Computed values

When LaRhTe (P63mc) is calculated with DFT (r2SCAN), the ratio of the DOS at E_F to the average DOS on the emptier side is 0.34 and the average density of states on the emptier side is 0.55 per eV per atom.
When BaCuAs (P-6m2) is calculated with DFT (r2SCAN), the ratio of the DOS at E_F to the average DOS on the emptier side is 0.15 and the average density of states on the emptier side is 0.38 per eV per atom.
We ran DFT (r2SCAN) on KTaSe3 (P63mc) and found that its ratio of the DOS at E_F to the average DOS on the emptier side is 0.27 and its average density of states on the emptier side is 0.29 per eV per atom.
When Cs3Ta2Te6 (Cm) is calculated with DFT (r2SCAN), the ratio of the DOS at E_F to the average DOS on the emptier side is 0.27 and the average density of states on the emptier side is 0.46 per eV per atom.
We ran DFT (r2SCAN) on ScRh3B (Pm-3m) and found that its ratio of the DOS at E_F to the average DOS on the emptier side is 3.55 and its average density of states on the emptier side is 0.18 per eV per atom.